{"compound": "Hf7B4C4", "space_group": "Immm, No. 71", "method": "DFT (r2SCAN)", "ρλ figure of merit along the worst transport axis [×10⁻¹⁶ Ω m²]": 117}